Calculated properties

Tl2YAcSe4 (P2/m), neutral Tl antisite on the Ac site, 32-atom cell, μi = μi(pure element) by DFT (r2SCAN) → formation energy E_f 5.63 eV
Ga4P3As (Cc), neutral Ga-on-P antisite (site 1 of 3), 32-atom cell, from the pure elements by SevenNet-0 (machine-learned potential) → formation energy E_f 1.47 eV
Zn3Cd2Mg2S7 (P1), neutral Zn antisite on the Cd site (site 2 of 2), 28-atom cell, μi = μi(pure element) by DFT-PBEsol → formation energy E_f -0.32 eV
CaLa2SbN (P4/mmm), neutral La-on-Ca antisite, 40-atom cell, from the pure elements by hybrid DFT (HSE06) (remark: doubtful: it includes the strain energy of another functional's geometry) → formation energy E_f -0.35 eV
Cr5V3 (Im-3m), neutral vanadium antisite on the Cr site (next to 2 Cr and 6 V), supercell of 32 atoms, under chromium-rich conditions by DFT-PBEsol → formation energy E_f 0.33 eV
AlSc5YN7 (Cm), neutral Sc-site vacancy (site 2 of 5), 28-atom cell, μi = μi(pure element) by SevenNet-0 (machine-learned potential) → formation energy E_f 8.29 eV
Ti6WIr5 (Cmmm), neutral Ir vacancy (site 1 of 3), 36-atom cell, from the pure elements by DFT-PBEsol → formation energy E_f 2.09 eV
PdF3 (R-3c), neutral F-site vacancy, supercell of 32 atoms, under palladium-rich conditions by DFT-PBEsol → formation energy E_f 0.86 eV
SnGaMg14 (P-6m2), neutral interstitial N, 32-atom cell, μi = μi(pure element) by DFT (LDA) (remark: doubtful: it includes the strain energy of another functional's geometry) → formation energy E_f -1.57 eV
Ba2Au3Sn4As (P-4m2), neutral Ba vacancy, 30-atom cell, from the pure elements by hybrid DFT (HSE06) (remark: doubtful: it includes the strain energy of another functional's geometry) → formation energy E_f 3.67 eV
Y2LaMg5 (I4/mmm), neutral La antisite on the Y site, 40-atom cell, μi = μi(pure element) by optB88-vdW (remark: doubtful: it includes the strain energy of another functional's geometry) → formation energy E_f 0.03 eV
Mg5ZnIn2 (C2/m), neutral Zn-on-In antisite, 32-atom cell, from the pure elements by r2SCAN+rVV10 → formation energy E_f 0.27 eV
Pd8Ca3Ba (P3m1), neutral interstitial N, 36-atom cell, μi = μi(pure element) by vdW-DF3-opt2 (remark: doubtful: it includes the strain energy of another functional's geometry) → formation energy E_f 0.39 eV
NiSr2Ge (R3m), neutral Ni antisite on the Ge site, 28-atom cell, μi = μi(pure element) by DFT (r2SCAN) → formation energy E_f 1.75 eV
Fe3W2P (P63/mmc), neutral Fe antisite on the P site, 36-atom cell, μi = μi(pure element) by PET-OMat-S (machine-learned potential) → formation energy E_f 1.63 eV
Ti6CO2 (Pnnm), neutral C-site vacancy, 36-atom cell, μi = μi(pure element) by DFT-PBEsol → formation energy E_f 1.96 eV